First-principles data

tetragonal ZrO2 (P42/nmc), epitaxial constraint: polar phase (011), biaxial strain -3%, orientation chosen by lowest energy for this phase by r2SCAN+rVV10 => mean Bader charge on Zr atoms 2.69 e, mean Bader charge on O atoms -1.35 e